First-principles data

Ir4PtB2 (P-3m1)
functional: r2SCAN meta-GGA
magnetic moment: 0.00 μ_B/atom

Cs2TlAsBr6 (Fm-3m)
functional: r2SCAN+rVV10
magnetic moment: 0.00 μ_B/atom

Ag2FeTeO6 (P1)
functional: r2SCAN meta-GGA
magnetic moment: 0.00 μ_B/atom

ScY2BC3 (Cmcm)
functional: r2SCAN meta-GGA
magnetic moment: 0.00 μ_B/atom

Rb2K2O3 (Cmmm)
functional: r2SCAN meta-GGA
magnetic moment: 0.00 μ_B/atom

LiBe2BO3Cl2 (C2)
functional: r2SCAN+rVV10
magnetic moment: 0.00 μ_B/atom

InMn2AsTe (I4mm)
functional: r2SCAN+rVV10
magnetic moment: 0.00 μ_B/atom

Al2K3H9 (P-3m1)
functional: r2SCAN meta-GGA
magnetic moment: 0.00 μ_B/atom